First-principles data

TiIr (Cmmm) by r2SCAN+rVV10 => density of states within about 0.2 eV of the Fermi energy 0.646 states/eV per atom, avg. Fermi velocity v_F 3.744 10⁵ m/s
hexagonal close-packed Ru, [1-100] axis strained uniaxially by +2% by DFT-PBEsol => density of states within about 0.2 eV of the Fermi energy 0.794 states/eV per atom, avg. Fermi velocity v_F 6.545 10⁵ m/s, strain-induced change in total energy 8.642 meV per atom, applied uniaxial stress (σ > 0 for tension) 10.17 GPa
Rh2Ni3 (Immm) by optB88-vdW => density of states within about 0.2 eV of the Fermi energy 1.966 states/eV per atom, spin polarization near the Fermi level -6.61 %, maximum spin magnetic moment on a single atom 0.495 μB
VSiC2 (R3m) by DFT-PBEsol => density of states within about 0.2 eV of the Fermi energy 0.529 states/eV per atom, avg. Fermi velocity v_F 2.544 10⁵ m/s, G_VRH 94.61 GPa, Hill Young's modulus E_H 247.2 GPa, c11 403.6 GPa, c12 133.0 GPa
Ga3BSb4 (R3m, no. 160) by DFT-PBEsol => density of states within about 0.2 eV of the Fermi energy 0.043 states/eV per atom
ordered W0.75Mo0.25C (Cmm2, no. 35) by mBEEF => density of states within about 0.2 eV of the Fermi energy 0.166 states/eV per atom
Ba2CuS3 (Immm, no. 71) by optB88-vdW => density of states within about 0.2 eV of the Fermi energy 0.125 states/eV per atom
GdAu2Si2 (I4/mmm) by DFT-r2SCAN => density of states within about 0.2 eV of the Fermi energy 0.243 states/eV per atom, spin polarization near the Fermi level -4.99 %, maximum spin magnetic moment on a single atom 7.067 μB